Simulation summary

* zinc-blende Si0.5Ge0.5, Mn(Si) defect, an ordered alloy, charge +1, spin 1, about Td symmetry, nucleus: Mn with 4 Ge at 2.51 Å, part of the defect and with the most spin: r2SCAN on HSE06 geometries (remark: may be spin-contaminated) local spin population from Voronoi analysis 3.928 electrons
* T-phase (P42/nmc) ZrO2 (101) film with 6 layers of metal ions and vacuum on both sides, indexed on a 3.6 × 3.6 × 5.2 Å cell, with 2 H2O taken up on each face, doped with 1 Si for Zr per 45 Å² cell, dopants in the outermost cation layer: r2SCAN+rVV10 (remark: not checked against measurements) mean doping-induced bond-vector change in cation layer 1 from the dopant-side face 0.51 angstrom, mean doping-induced bond-vector change in cation layer 2 from the dopant-side face 0.20 angstrom, mean doping-induced bond-vector change in cation layer 3 from the dopant-side face 0.06 angstrom, mean doping-induced bond-vector change in cation layer 4 from the dopant-side face 0.02 angstrom, mean doping-induced bond-vector change in cation layer 5 from the dopant-side face 0.02 angstrom, mean doping-induced bond-vector change in cation layer 6 from the dopant-side face 0.03 angstrom
* Ni2Al3 (space group P-3m1), Re migration by the vacancy mechanism, on Ni's site, paired with a vacancy of Ni, rich limits set by the pure elements or spontaneous vacancies, ignoring other compounds: PBEsol on r2SCAN geometries (remark: the same calculation in r2SCAN missed its lab check; diffusion in real samples may be far faster) Ni-rich activation energy for diffusion via equilibrium vacancies 4.21 eV, Al-rich activation energy for diffusion via equilibrium vacancies 2.66 eV
* GaAs, Vac(Ga)–S(As), N↑ − N↓ equivalent to 2 μB at q = 0 and 1 μB at q = -1: DD-r2SCAN (remark: the spin is unsure; from an extrapolated curve; such barriers missed their lab check, and real ones can be far lower) classical barrier to electron trapping by the defect in charge state 0, from configuration-coordinate curves 1.59 eV, Marcus barrier for electron capture in charge state 0 1.74 eV, classical hole capture barrier at charge -1 from the configuration coordinate diagram 0.03 eV, hole capture barrier from Marcus theory (initial charge state -1) 0.01 eV
* non-crystalline In–Ga–Zn oxide with [In]:[Ga]:[Zn] = 3:2:1, O atom (bonded to 2 In and 1 Ga; 3.14 Å from the defect) at an O vacancy with one H 2.8 Å away (charge -1; as H on metal; the missing O was bonded to 4 In; the metals nearest to the vacant site are In at 1.7 Å, In at 2.0 Å, In at 2.2 Å, In at 2.4 Å and Ga at 3.4 Å): HSE06 on r2SCAN geometries (remark: such values missed their lab check; a learned potential made the glass; it may ionize in a larger cell; metals trap two of the electrons, and in HSE06 such forms are almost never as stable as charge +1) ¹⁷O C_Q 5.15 MHz
* In substituting for As near the interface between HfO2 and In-terminated InAs(001), IF 1, upper cation-terminated (001) InAs face against HfO2, depth 8.2 Å in InAs, NN: 4 In: HISS (remark: one site in one model; a metastable level in HSE06; includes a wider rearrangement of the stack; its depth differs with its charge; the same calculation in HSE06 missed its lab check) thermodynamic charge-state transition energy (+4/+3) from the valence band top of InAs 0.09 eV
* wurtzite AlN (space group P63mc), Ti on Al's site next to Y on Al's site, charge -1, spin 1, about Cs symmetry, nucleus: Y with 5 N at 2.12 to 2.80 Å, part of the defect, 3.11 Å from the atom with the most spin: DD-PBE0 on HSE06 geometries local spin population from Voronoi analysis 0.057 electrons
* 4H-SiC, Ni(i) defect, 4H polytype, charge +1, 1 unpaired electron(s): GGA-PBEsol (remark: rough, as its electronic state depends on the k-points) interatomic distance r(Ni–Si) to the 3rd closest Si atom 2.27 angstrom, Ni–Si distance (4th nearest Si atom) 2.29 angstrom, Ni–Si distance (5th nearest Si atom) 2.30 angstrom, Ni–Si distance (6th nearest Si atom) 2.33 angstrom